Simulation summary

Calculations on Sb substituting for Ge (site 1 of 5) in Sn5Ge5Si2 (space group P3m1) (1 in 15) with LDA yield a theoretical occupied-unoccupied gap of 0.000 eV.